Simulation summary

The Ti-H pair (Ti on Ru's site and interstitial H) in Ru in P63/mmc (96-site supercell, 4.28 Å apart, sharing 1 host neighbour, H beside 6 Ru) was studied in r²SCAN (remark: not checked against measurements), where its binding energy of the complex (positive if association is favoured) equals -0.007 eV. The Al-B pair (Al on Mo's site and interstitial B) in Mo in Im-3m (108-site supercell, 2.21 Å apart, sharing 4 host neighbours, B beside 5 Mo) was studied in RPBE on rescaled r²SCAN geometries (remark: not checked against measurements; too high if a lone guest has a lower form; the interaction reaches far, so further shells and periodic images may matter), where its binding energy of the complex (positive if association is favoured) equals -0.317 eV.